* second transition state in the aqueous cleavage of the Ge-Ge bond of GeH(OH)2-GeH3 (a cluster model of germanium) by OH⁻, 3 further explicit waters, etchant at 1 mol/L, associative path; at this point: Ge-Ge breaks: B3LYP-D4/C-PCM Ge(central)–Ge(leaving) bond length 3.165 Å, imaginary frequency magnitude 96 cm^-1
* first intermediate in the aqueous cleavage of the Ge-Ge bond of Ge(GeH3)(OH)2-GeH3 (a cluster model of germanium) by F⁻ with NH4⁺, 3 further explicit waters, etchant at 1 mol/L, its parts already together, associative path; at this point: adduct: B3LYP-D4/C-PCM Ge(central)–Ge(leaving) bond length 2.439 Å, new Ge–F bond length 2.184 Å, angle θ between the newly formed bond and the bond to the leaving group (LG) 84 deg
* first intermediate in the aqueous cleavage of the Ge-Ge bond of GeH2F-GeH3 (a cluster model of germanium) by OH⁻, 3 further explicit waters, etchant at 1 mol/L, associative path; at this point: adduct: B3LYP-D4/C-PCM Ge(central)–Ge(leaving) bond length 2.432 Å, new Ge–O bond length 1.954 Å, angle θ between the newly formed bond and the bond to the leaving group (LG) 98 deg
* first transition state in the aqueous oxidation of the Ge-Ge bond of Ge(OH)3-GeH3 (a cluster model of germanium) by H2O2, 3 further explicit waters, etchant at 1 mol/L, multistep oxidation; at this point: Ge-O forms and 2 H transfers: B3LYP-D4/C-PCM Ge(central)–Ge(leaving) bond length 2.445 Å, imaginary frequency magnitude 674 cm^-1, d(Ge–O) of the forming bond 2.096 Å, angle θ between the incipient bond and the bond to the leaving group (LG) 88 deg
* second intermediate in the aqueous cleavage of the Ge-Ge bond of Ge(GeH3)(OH)2-GeH3 (a cluster model of germanium) by HF with acetic acid, 3 further explicit waters, etchant at 1 mol/L, its parts already together, associative path; at this point: with the bond broken and a new group on the center: B3LYP-D4/C-PCM Ge(central)–Ge(leaving) bond length 4.078 Å, new Ge–F bond length 1.782 Å, angle θ between the newly formed bond and the bond to the leaving group (LG) 150 deg
* first transition state in the aqueous cleavage of the Ge-Ge bond of Ge(GeH3)(SiH3)(OH)-GeH3 (a cluster model of SiGe) by F⁻, 3 further explicit waters, etchant at 1 mol/L, direct path with no adduct; at this point: Ge-F forms and Ge-Ge breaks: B3LYP-D4/C-PCM (remark: the vibrations don't confirm a saddle) Ge(central)–Ge(leaving) bond length 3.189 Å, imaginary frequency magnitude 27 cm^-1, d(Ge–F) of the forming bond 1.851 Å, angle θ between the incipient bond and the bond to the leaving group (LG) 74 deg
* second transition state in the aqueous cleavage of the Ge-Ge bond of GeH(SiH3)2-GeH3 (a cluster model of SiGe) by F⁻, 3 further explicit waters, etchant at 1 mol/L, direct path with no adduct; at this point: H transfer: B3LYP-D4/C-PCM Ge(central)–Ge(leaving) bond length 4.273 Å, imaginary frequency magnitude 1358 cm^-1
* second transition state in the aqueous cleavage of the Ge-Ge bond of GeH(GeH3)(SiH3)-GeH3 (a cluster model of SiGe) by OH⁻, 3 further explicit waters, etchant at 1 mol/L, direct path with no adduct; at this point: H transfer: B3LYP-D4/C-PCM Ge(central)–Ge(leaving) bond length 4.154 Å, imaginary frequency magnitude 1306 cm^-1
* first intermediate in the aqueous cleavage of the Ge-Ge bond of GeHF2-GeH3 (a cluster model of germanium) by HF2⁻, 3 further explicit waters, etchant at 1 mol/L, associative path; at this point: adduct: B3LYP-D4/C-PCM Ge(central)–Ge(leaving) bond length 2.438 Å
* second intermediate in the aqueous cleavage of the Ge-Ge bond of Ge(GeH3)(OH)2-GeH3 (a cluster model of germanium) by water (helped by F⁻), 3 further explicit waters, etchant at 1 mol/L, direct path with no adduct; at this point: with the bond broken and a new group on the center: B3LYP-D4/C-PCM Ge(central)–Ge(leaving) bond length 4.268 Å
* second transition state in the aqueous oxidation of the Ge-Ge bond of GeH(OH)2-GeH3 (a cluster model of germanium) by H2O2, 3 further explicit waters, etchant at 1 mol/L, multistep oxidation; at this point: Ge-O forms, Ge-Ge breaks and O-O breaks: B3LYP-D4/C-PCM Ge(central)–Ge(leaving) bond length 2.525 Å, imaginary frequency magnitude 450 cm^-1
* second intermediate in the aqueous cleavage of the Ge-Ge bond of Ge(OH)3-GeH3 (a cluster model of germanium) by HF, 3 further explicit waters, etchant at 1 mol/L, associative path; at this point: with the bond broken and a new group on the center: B3LYP-D4/C-PCM Ge(central)–Ge(leaving) bond length 4.190 Å, new Ge–F bond length 1.759 Å, angle θ between the newly formed bond and the bond to the leaving group (LG) 152 deg